Q: What does r²SCAN give for Rh2Ge in Pnma?
A: The unscreened plasma frequency is 2.94 eV, the RMS Fermi velocity is 2.38 ×10⁵ m/s, the ρ_0λ product is 14.9 ×10⁻¹⁶ Ω m², the lowest Drude plasma frequency is 2.76 eV, the largest principal plasma frequency is 3.21 eV and the ρλ product along the best axis is 12.9 ×10⁻¹⁶ Ω m².

Q: What does r2SCAN+rVV10 give for Ag4Sn3Te8 in R-3m?
A: The unscreened plasma frequency is 2.21 eV, the RMS Fermi velocity is 4.02 ×10⁵ m/s, the ρ_0λ product is 41.9 ×10⁻¹⁶ Ω m², the lowest Drude plasma frequency is 1.95 eV, the largest principal plasma frequency is 2.33 eV and the ρλ product along the best axis is 38.1 ×10⁻¹⁶ Ω m².

Q: What does r²SCAN give for ScNiGa2 in Cmcm?
A: The unscreened plasma frequency is 4.13 eV, the RMS Fermi velocity is 5.12 ×10⁵ m/s, the ρ_0λ product is 15.6 ×10⁻¹⁶ Ω m², the lowest Drude plasma frequency is 3.37 eV, the largest principal plasma frequency is 4.90 eV and the ρλ product along the best axis is 11.1 ×10⁻¹⁶ Ω m².

Q: What does r²SCAN give for La2Ni2Al in Immm?
A: The unscreened plasma frequency is 3.43 eV, the RMS Fermi velocity is 3.53 ×10⁵ m/s, the ρ_0λ product is 15.5 ×10⁻¹⁶ Ω m², the lowest Drude plasma frequency is 3.40 eV, the largest principal plasma frequency is 3.46 eV and the ρλ product along the best axis is 14.2 ×10⁻¹⁶ Ω m².

Q: What does r²SCAN give for NaZn4Sb3 in P63/mmc?
A: The unscreened plasma frequency is 0.74 eV, the RMS Fermi velocity is 3.41 ×10⁵ m/s, the ρ_0λ product is 379 ×10⁻¹⁶ Ω m², the lowest Drude plasma frequency is 0.22 eV, the largest principal plasma frequency is 0.89 eV and the ρλ product along the best axis is 274 ×10⁻¹⁶ Ω m².

Task: estimate the r²SCAN result for BaAg3Sn in Imma.
Answer: unscreened plasma frequency 3.77 eV, RMS Fermi velocity 6.54 ×10⁵ m/s, ρ_0λ product 23.9 ×10⁻¹⁶ Ω m², lowest Drude plasma frequency 3.25 eV, largest principal plasma frequency 4.62 eV and ρλ product along the best axis 16.7 ×10⁻¹⁶ Ω m²

Q: What does r²SCAN give for SrMg4Ga2 in Cmmm?
A: The unscreened plasma frequency is 5.47 eV, the RMS Fermi velocity is 8.36 ×10⁵ m/s, the ρ_0λ product is 14.3 ×10⁻¹⁶ Ω m², the lowest Drude plasma frequency is 5.02 eV, the largest principal plasma frequency is 5.99 eV and the ρλ product along the best axis is 12.5 ×10⁻¹⁶ Ω m².

Task: estimate the r²SCAN result for YTiAs2 in R-3m.
Answer: unscreened plasma frequency 2.52 eV, RMS Fermi velocity 3.71 ×10⁵ m/s, ρ_0λ product 29.8 ×10⁻¹⁶ Ω m², lowest Drude plasma frequency 2.39 eV, largest principal plasma frequency 2.58 eV and ρλ product along the best axis 28.3 ×10⁻¹⁶ Ω m²

Q: What does r²SCAN give for LiFe6Ge4 in R-3m?
A: The unscreened plasma frequency is 1.95 eV, the RMS Fermi velocity is 2.37 ×10⁵ m/s, the ρ_0λ product is 34.5 ×10⁻¹⁶ Ω m², the lowest Drude plasma frequency is 1.08 eV, the largest principal plasma frequency is 2.26 eV and the ρλ product along the best axis is 26.9 ×10⁻¹⁶ Ω m².

Q: What does r²SCAN give for TiPd2Pt5 in Pbam?
A: The unscreened plasma frequency is 3.33 eV, the RMS Fermi velocity is 2.82 ×10⁵ m/s, the ρ_0λ product is 14.8 ×10⁻¹⁶ Ω m², the lowest Drude plasma frequency is 2.47 eV, the largest principal plasma frequency is 4.28 eV and the ρλ product along the best axis is 10.3 ×10⁻¹⁶ Ω m².

Q: What does r²SCAN give for MnNi2PdN in P4/mmm?
A: The unscreened plasma frequency is 4.15 eV, the RMS Fermi velocity is 3.70 ×10⁵ m/s, the ρ_0λ product is 11.4 ×10⁻¹⁶ Ω m², the lowest Drude plasma frequency is 4.04 eV, the largest principal plasma frequency is 4.35 eV and the ρλ product along the best axis is 10.6 ×10⁻¹⁶ Ω m².

Q: What does r²SCAN give for Pd4CuGaAs in P4/mmm?
A: The unscreened plasma frequency is 5.24 eV, the RMS Fermi velocity is 6.55 ×10⁵ m/s, the ρ_0λ product is 13.4 ×10⁻¹⁶ Ω m², the lowest Drude plasma frequency is 4.77 eV, the largest principal plasma frequency is 6.08 eV and the ρλ product along the best axis is 10.9 ×10⁻¹⁶ Ω m².

Task: estimate the r²SCAN result for ZrTi5Al3 in P63/mcm.
Answer: unscreened plasma frequency 2.22 eV, RMS Fermi velocity 1.73 ×10⁵ m/s, ρ_0λ product 19.8 ×10⁻¹⁶ Ω m², lowest Drude plasma frequency 1.76 eV, largest principal plasma frequency 2.93 eV and ρλ product along the best axis 11.3 ×10⁻¹⁶ Ω m²

Task: estimate the r²SCAN result for NbIr3Ga2 in P4/mmm.
Answer: unscreened plasma frequency 6.02 eV, RMS Fermi velocity 8.55 ×10⁵ m/s, ρ_0λ product 12.0 ×10⁻¹⁶ Ω m², lowest Drude plasma frequency 5.86 eV, largest principal plasma frequency 6.10 eV and ρλ product along the best axis 11.1 ×10⁻¹⁶ Ω m²

Q: What does r²SCAN give for Mg6Pd5Cu in Immm?
A: The unscreened plasma frequency is 7.09 eV, the RMS Fermi velocity is 9.21 ×10⁵ m/s, the ρ_0λ product is 9.42 ×10⁻¹⁶ Ω m², the lowest Drude plasma frequency is 6.28 eV, the largest principal plasma frequency is 7.57 eV and the ρλ product along the best axis is 8.61 ×10⁻¹⁶ Ω m².

Task: estimate the r²SCAN result for CaRu2GeC in Cmcm.
Answer: unscreened plasma frequency 3.61 eV, RMS Fermi velocity 3.35 ×10⁵ m/s, ρ_0λ product 13.4 ×10⁻¹⁶ Ω m², lowest Drude plasma frequency 2.83 eV, largest principal plasma frequency 3.96 eV and ρλ product along the best axis 11.1 ×10⁻¹⁶ Ω m²

Task: estimate the r²SCAN result for HfZr2Ni3PdAs4 in Pm.
Answer: unscreened plasma frequency 1.00 eV, RMS Fermi velocity 2.09 ×10⁵ m/s, ρ_0λ product 112 ×10⁻¹⁶ Ω m², lowest Drude plasma frequency 0.74 eV, largest principal plasma frequency 1.13 eV and ρλ product along the best axis 80.1 ×10⁻¹⁶ Ω m²

Task: estimate the r²SCAN result for PdAgZn2 in P4/mmm.
Answer: unscreened plasma frequency 8.38 eV, RMS Fermi velocity 11.3 ×10⁵ m/s, ρ_0λ product 8.18 ×10⁻¹⁶ Ω m², lowest Drude plasma frequency 8.20 eV, largest principal plasma frequency 8.71 eV and ρλ product along the best axis 8.09 ×10⁻¹⁶ Ω m²

Task: estimate the r²SCAN result for MnFeCoAl in F-43m.
Answer: unscreened plasma frequency 3.31 eV, RMS Fermi velocity 2.91 ×10⁵ m/s, ρ_0λ product 14.2 ×10⁻¹⁶ Ω m² and spin polarization of the current 97 %

Q: What does r²SCAN give for YCu6Si2 in P4/mmm?
A: The unscreened plasma frequency is 5.68 eV, the RMS Fermi velocity is 7.22 ×10⁵ m/s, the ρ_0λ product is 11.4 ×10⁻¹⁶ Ω m², the lowest Drude plasma frequency is 5.55 eV, the largest principal plasma frequency is 5.94 eV and the ρλ product along the best axis is 10.8 ×10⁻¹⁶ Ω m².

Q: What does r²SCAN give for Cs4AcPa3O12 in Im-3m?
A: The unscreened plasma frequency is 1.72 eV, the RMS Fermi velocity is 2.25 ×10⁵ m/s, the ρ_0λ product is 41.0 ×10⁻¹⁶ Ω m² and the spin polarization of the current is -36 %.

Task: estimate the r²SCAN result for Y3RhPt2ZnIn2 in Amm2.
Answer: unscreened plasma frequency 3.75 eV, RMS Fermi velocity 4.10 ×10⁵ m/s, ρ_0λ product 15.6 ×10⁻¹⁶ Ω m², lowest Drude plasma frequency 3.17 eV, largest principal plasma frequency 4.51 eV and ρλ product along the best axis 10.7 ×10⁻¹⁶ Ω m²

Q: What does r²SCAN give for LaPdPtGa in P-3m1?
A: The unscreened plasma frequency is 4.73 eV, the RMS Fermi velocity is 6.24 ×10⁵ m/s, the ρ_0λ product is 14.6 ×10⁻¹⁶ Ω m², the lowest Drude plasma frequency is 3.70 eV, the largest principal plasma frequency is 5.17 eV and the ρλ product along the best axis is 12.6 ×10⁻¹⁶ Ω m².

Q: What does r²SCAN give for ZrCrFe in C2/m?
A: The unscreened plasma frequency is 3.38 eV, the RMS Fermi velocity is 3.13 ×10⁵ m/s, the ρ_0λ product is 14.6 ×10⁻¹⁶ Ω m², the lowest Drude plasma frequency is 3.01 eV, the largest principal plasma frequency is 3.64 eV and the ρλ product along the best axis is 13.0 ×10⁻¹⁶ Ω m².

Task: estimate the r²SCAN result for Cs2Cu3ZnF12 in R-3m.
Answer: unscreened plasma frequency 1.21 eV, RMS Fermi velocity 1.74 ×10⁵ m/s, ρ_0λ product 76.6 ×10⁻¹⁶ Ω m², lowest Drude plasma frequency 0.09 eV, largest principal plasma frequency 1.48 eV and ρλ product along the best axis 51.3 ×10⁻¹⁶ Ω m²

Task: estimate the r²SCAN result for Ni15Cu4Ge in P4/mmm.
Answer: unscreened plasma frequency 4.01 eV, RMS Fermi velocity 3.05 ×10⁵ m/s, ρ_0λ product 11.7 ×10⁻¹⁶ Ω m², lowest Drude plasma frequency 3.61 eV, largest principal plasma frequency 4.19 eV and ρλ product along the best axis 10.4 ×10⁻¹⁶ Ω m²

Task: estimate the r²SCAN result for Ca3YHf2As6 in C2/m.
Answer: unscreened plasma frequency 2.65 eV, RMS Fermi velocity 5.36 ×10⁵ m/s, ρ_0λ product 39.4 ×10⁻¹⁶ Ω m², lowest Drude plasma frequency 2.11 eV, largest principal plasma frequency 2.89 eV and ρλ product along the best axis 32.9 ×10⁻¹⁶ Ω m²

Task: estimate the r²SCAN result for La3RuAg2 in Immm.
Answer: unscreened plasma frequency 3.42 eV, RMS Fermi velocity 4.30 ×10⁵ m/s, ρ_0λ product 19.4 ×10⁻¹⁶ Ω m², lowest Drude plasma frequency 3.28 eV, largest principal plasma frequency 3.59 eV and ρλ product along the best axis 17.5 ×10⁻¹⁶ Ω m²

Q: What does r²SCAN give for Y5PtGa2 in I4/mcm?
A: The unscreened plasma frequency is 1.89 eV, the RMS Fermi velocity is 2.17 ×10⁵ m/s, the ρ_0λ product is 32.4 ×10⁻¹⁶ Ω m², the lowest Drude plasma frequency is 1.49 eV, the largest principal plasma frequency is 2.06 eV and the ρλ product along the best axis is 28.5 ×10⁻¹⁶ Ω m².

Task: estimate the r²SCAN result for Ta2V3Mn in P63/mmc.
Answer: unscreened plasma frequency 3.19 eV, RMS Fermi velocity 3.79 ×10⁵ m/s, ρ_0λ product 18.9 ×10⁻¹⁶ Ω m², lowest Drude plasma frequency 3.15 eV, largest principal plasma frequency 3.26 eV and ρλ product along the best axis 18.7 ×10⁻¹⁶ Ω m²

Q: What does r²SCAN give for Ca4TiTa3N8 in R-3m?
A: The unscreened plasma frequency is 4.69 eV, the RMS Fermi velocity is 5.89 ×10⁵ m/s, the ρ_0λ product is 13.7 ×10⁻¹⁶ Ω m², the lowest Drude plasma frequency is 3.78 eV, the largest principal plasma frequency is 5.08 eV and the ρλ product along the best axis is 11.9 ×10⁻¹⁶ Ω m².

Task: estimate the r²SCAN result for Zr2FeAg in P4/mmm.
Answer: unscreened plasma frequency 4.13 eV, RMS Fermi velocity 3.76 ×10⁵ m/s, ρ_0λ product 11.5 ×10⁻¹⁶ Ω m², lowest Drude plasma frequency 3.31 eV, largest principal plasma frequency 4.48 eV and ρλ product along the best axis 10.0 ×10⁻¹⁶ Ω m²